Simulation summary

BiRhTeO6 [P-31c, no. 163]
functional: DFT-r2SCAN
B/G: 2.32
longitudinal sound velocity: 5.67 km s⁻¹
sound velocity vT (shear mode): 2.97 km s⁻¹
mean sound speed: 3.32 km s⁻¹
characteristic Debye temperature Θ: 419 K
minimum lattice thermal conductivity: 1.2 W m-1 K-1